δ-NiIn in Pm-3m, (110) surface, no spin
functional: r²SCAN+rVV10
surface energy per unit area: 1.3 J/m2

10 µm thick 2H-GaN layer with a doping concentration of 2 × 10¹⁵ cm⁻³
functional: VASP (PBE)
reverse bias at breakdown: 1510 V
decimal logarithm of the current density due to tunnelling at breakdown: -3.24 A/cm²
drift velocity of electrons at the breakdown electric field: 1.19 10⁷ cm/s
ionization threshold energy of holes: 3.05 eV

Ni$_{6}$La$_{5}$Si$_{6}$(001) surface in I4/mmm, spin polarisation off
functional: r²SCAN+rVV10
surface energy per unit area: 0.6 J/m2

ScLiCs2Cl6 in P-3m1, no. 164
functional: r²SCAN+rVV10
computed band-gap energy: 4.3 eV

charge-neutral OV centre in cubic (3C) SiC subjected to (+1.8, +1.8, 0)% strain
functional: ΔSCF r²SCAN
no-phonon line energy: 1.006 eV

Pd$_{2}$LaSi in Pnma
functional: r²SCAN
E$_{f}$: -0.9 eV/atom

InCu$_{4}$Mg(100) surface in F-43m
functional: RPBE
E$_{ads}$(H) from RPBE: -0.18 eV
ΔE_CH$_{3}$* (RPBE): 0.98 eV
difference in adsorption energy (H minus CH$_{3}$) calculated with the RPBE functional: -1.17 eV

WSe2 with 30% WS2, doped with 10^18 cm⁻³ Ta, grown at 600 °C with anion share 0.7
functional: VASP (PBEsol with hybrid band edges)
remark: in holes, at the solubility limit
log10 of the doping limit in cm⁻³: 19.74

Sc$_{2}$BI$_{2}$ in R-3m
functional: optB86b-vdW
V/N: 24 Å^3/atom

BSe in R3m
functional: r²SCAN+rVV10
V/N: 16 Å^3/atom

+0.43%-strained GaP with Mg impurities at a density of 4×10¹⁴ cm⁻³
functional: effective-mass theory with HSE06 parameters and dopant level
remark: the next with an even envelope
energy separation to the next level: 24.8 meV

CaBe2Ge2-type Pt$_{2}$BaAs$_{2}$(103) surface
functional: r²SCAN
surface energy per unit area: 0.6 J/m2